Calculated properties

Calculations on a Zn atom (neighbours O at 1.91, 1.94 and 2.21 Å; H at 1.55 Å; nearest metal Zn at 2.77 Å; 1.55 Å from the defect) at an O vacancy holding one H (charge -1; as H on metal; the missing O was bonded to 2 In and 1 Zn; nearest metals In at 2.1 Å, In at 2.1 Å, Zn at 2.2 Å, Zn at 2.7 Å and Zn at 3.6 Å) in InGaZnO4 in a low-density amorphous state at 4.75 g/cm³ with HSE06 on r2SCAN geometries (remark: such values missed their lab check; a learned potential made the glass; metals trap two of the electrons, and in HSE06 such forms are almost never as stable as charge +1) yield a zinc-67 quadrupolar coupling C_Q of 37.3 MHz and a quadrupolar asymmetry of 0.82.